Co2YMg2 [I4/mmm] | HSE06 hybrid DFT (remark: without LO-TO splitting) | highest optical phonon frequency at Γ 316 cm^-1
Ti2TaSiC4 [P3m1], external pressure of 4.5 GPa | DFT (PBEsol) (remark: without LO-TO splitting) | highest optical phonon frequency at Γ 746 cm^-1
Sn2Eu3Se2Te3 [R3m] | DFT (PBEsol) (remark: without LO-TO splitting) | highest optical phonon frequency at Γ 146 cm^-1
CdAg2GeTe2Se2 [C2] | r2SCAN meta-GGA (remark: without LO-TO splitting) | highest optical phonon frequency at Γ 253 cm^-1
CdZn3Mg2S2Se4 [P1] | r2SCAN meta-GGA (remark: without LO-TO splitting) | highest optical phonon frequency at Γ 350 cm^-1
Cu2CaSiSe4 [I-42m] | HSE06 hybrid DFT (remark: without LO-TO splitting) | highest optical phonon frequency at Γ 424 cm^-1
AlCoRu [Cmcm], +1.6% equibiaxial strain in (001), other strain components zero | PET-OMat-S (machine-learned potential) (remark: without LO-TO splitting) | highest optical phonon frequency at Γ 386 cm^-1
InMgBr2Cl [P4/mmm] | SevenNet-0 (machine-learned potential) (remark: without LO-TO splitting) | highest optical phonon frequency at Γ 272 cm^-1
CoFe2Ge [P4/mmm], in the Fe2SiGe lattice | r2SCAN meta-GGA (remark: doubtful; without LO-TO splitting) | highest optical phonon frequency at Γ 343 cm^-1
yttrium pentaphosphide [P21/m], -0.8% axial strain in the [010] direction | DFT (PBEsol) (remark: without LO-TO splitting) | highest optical phonon frequency at Γ 497 cm^-1
IrSrCsH6 [F-43m] | r2SCAN meta-GGA (remark: without LO-TO splitting) | highest optical phonon frequency at Γ 2011 cm^-1
OsYNaH6 [F-43m], external pressure of 4 GPa | DFT (PBEsol) (remark: without LO-TO splitting) | highest optical phonon frequency at Γ 1981 cm^-1
Ag2Sb [Fm-3m] | DFT (PBEsol) (remark: without LO-TO splitting) | highest optical phonon frequency at Γ 143 cm^-1
TaCs3S2Po2 [Fmm2] | HSE06 hybrid DFT (remark: without LO-TO splitting) | highest optical phonon frequency at Γ 444 cm^-1
cubic calcium metagermanate perovskite | DFT (PBEsol) (remark: without LO-TO splitting) | highest optical phonon frequency at Γ 691 cm^-1
Ir2Ti2Ca [I4/mmm] | HSE06 hybrid DFT (remark: without LO-TO splitting) | highest optical phonon frequency at Γ 306 cm^-1